ordered Si0.5Ge0.25Sn0.25 [P3m1, trigonal], indium-on-silicon substitution (InSi) (next to 1 Ge and 3 Sn), 25% In
functional: DFT (LDA)
density of states N(E) averaged over approximately EF ± 0.4 eV: 0.183 states/eV per atom

body-centered cubic V
functional: DFT-r2SCAN
density of states N(E) averaged over approximately EF ± 0.2 eV: 1.658 states/eV per atom
mean Fermi velocity ⟨vF⟩: 4.141 10⁵ m/s